Simulation summary

r²SCAN gives wurtzite magnesium selenide (No. 186) a formation energy from the elements of -1.48 eV per atom. When MgSe (rocksalt, Fm-3m) is measured, the formation enthalpy is -272.3 kJ/mol, or -1.411 eV/atom (298 K).

r²SCAN predicts that chalcopyrite BCuSe2 has a formation energy from the elements of -0.19 eV per atom.